Computed values

- post-reaction complex of the gas-phase ligand exchange PtCl₂(CO)₂ + Al(N(CH₃)₂)3 → Pt(N(CH₃)₂)Cl(CO)₂ + Al(N(CH₃)₂)2Cl, singlet: ωB97X-D3(BJ) interatomic distance R(Pt-Cl) for the bond cleaved during the reaction 3.98 Å, MBO of the Pt–Cl bond that breaks in the reaction 0.00, interatomic distance R(Al-N) for the bond cleaved during the reaction 4.14 Å, MBO of the Al–N bond that breaks in the reaction 0.00, r(Pt–N) for the bond made in the reaction 2.01 Å, Mayer bond order of the Pt–N bond formed in the reaction 0.70
- exit-channel complex of the gas-phase PtHCl(CO)₂ + AlH₃ → PtH₂(CO)₂ + AlH₂Cl ligand exchange, singlet: ωB97X-D3(BJ) interatomic distance R(Pt-Cl) for the bond cleaved during the reaction 3.89 Å, MBO of the Pt–Cl bond that breaks in the reaction 0.00, interatomic distance R(Al-H) for the bond cleaved during the reaction 1.83 Å, MBO of the Al–H bond that breaks in the reaction 0.44, r(Pt–H) for the bond made in the reaction 1.76 Å, Mayer bond order of the Pt–H bond formed in the reaction 0.46